Calculated properties

Calculations on Cd1 In1 S1 Sb1 (#160) with r2SCAN yield an enthalpy of formation of -0.45 eV/atom. Calculations on Ti2 V1 Zn1 (#123) with RPA@r²SCAN yield an enthalpy of formation of -0.07 eV/atom. Calculations on Ag1 Cu1 Hg1 Si1 Te4 (#82) with WC (remark: doubtful: it includes the strain energy of another functional's geometry) yield an enthalpy of formation of -0.04 eV/atom. With PBEsol, we obtain for Ge2 Ta1 Ti1 V2 (#99) an enthalpy of formation of -0.54 eV/atom.